{"formula": "VCrFeSi", "sg": "F-43m", "case": "neutral Si-on-Cr antisite, 32-atom cell", "xc": "MS-B86bl", "remark": "doubtful", "net spin moment of the cell [μB]": 3.993}
{"formula": "LiTaCoAl", "sg": "F-43m", "case": "(110) surface, 12.5 Å film", "xc": "r²SCAN", "work function [eV]": 3.48}
{"formula": "PtCu4Ca2Ge3", "sg": "P-4m2, no. 115", "case": "neutral platinum-on-germanium antisite (4-fold site), calculated in a cell of 30 atoms", "xc": "r²SCAN", "density of states within about 0.4 eV of the Fermi level [states/eV per atom]": 0.392}
{"formula": "HgAgLiBr4", "sg": "I-4, no. 82", "xc": "r²SCAN", "volume [Å³ per atom]": 30.7}
{"formula": "Sn5Ag", "sg": "Cmmm, no. 65", "xc": "PBEsol", "remark": "doubtful: it relaxed to a cell whose proportions differ from the given one's by over 8%", "volume [Å³ per atom]": 24.7}
{"formula": "(110) IrYGe surface", "sg": "Pnma, no. 62", "case": "t_film = 7.2 Å", "xc": "MACE-MPA-0 (machine-learned potential)", "surface energy [J/m²]": 1.58}
{"formula": "PtRb4AsP", "sg": "C2/m, no. 12", "xc": "MACE-MPA-0 (machine-learned potential)", "shear modulus (Hill average) [GPa]": 5.18, "Young's modulus (Hill average) [GPa]": 13.91, "highest zone-centre vibration of the computed cell [cm⁻¹]": 352.9, "energy of mixing from Rb4PtAs2 and Rb4PtP2 in the R-3m structure [meV/atom]": -0.268, "Poisson's ratio (Hill average)": 0.344, "longitudinal speed of sound in a polycrystal [km/s]": 2.396}
{"formula": "Al2Np", "sg": "Fd-3m, no. 227", "case": "tantalum-for-neptunium substitution, 1 out of 8", "xc": "MACE-MPA-0 (machine-learned potential)", "substitution energy [eV]": 0.38}
{"formula": "(10-11) omega-phase titanium surface", "case": "t_film = 20.5 Å", "xc": "LDA", "remark": "doubtful: it includes the strain energy of another functional's geometry", "surface energy [J/m²]": 2.33, "expt.": "Ti (phase not stated): mean surface energy 1.69 J/m² (at melting point)"}
{"formula": "BeCsCl3", "sg": "C2/m, no. 12", "xc": "PBEsol", "volume [Å³ per atom]": 27.7}
{"formula": "Sr3Pt4Zn4", "sg": "I-42m", "case": "neutral Pt interstitial, 33-atom cell", "xc": "PBEsol", "largest shift of a host atom [Å]": 1.283}
{"formula": "SiBi3O7", "sg": "P63, no. 173", "case": "neutral vacancy on the oxygen sublattice (3-fold site), 44-atom simulation cell, with respect to the elemental phases", "xc": "LDA", "remark": "doubtful: it includes the strain energy of another functional's geometry", "defect formation energy [eV]": 0.51}
{"formula": "ScK3Cl6", "sg": "R-3, no. 148", "case": "neutral vacancy on the chlorine sublattice, calculated in a cell of 30 atoms", "xc": "PBEsol", "largest shift of a host atom [Å]": 2.337}
{"formula": "ordered In0.5Al0.5I2", "sg": "P21/m, no. 11", "case": "neutral vacancy on the iodine sublattice (site 1 of 6), calculated in a cell of 24 atoms", "xc": "rVV10", "net spin moment of the cell [μB]": 1, "largest spin moment on one atom [μB]": 0.233}
{"formula": "CrV3Se8", "sg": "R-3m, no. 166", "case": "atomically thin sheet, 2-layer slab", "xc": "SCAN+rVV10", "density of states within about 0.2 eV of the Fermi level [states/eV per atom]": 0.504, "spin polarisation near the Fermi level [%]": 80.77, "largest spin moment on one atom [μB]": 2.907}
{"formula": "Zr2TiGe2", "sg": "P4/mbm", "xc": "PBEsol+DMFT", "largest lasting moment of a d shell in the paramagnet [μB]": 0.454, "largest instantaneous moment of a d shell [μB]": 1.673}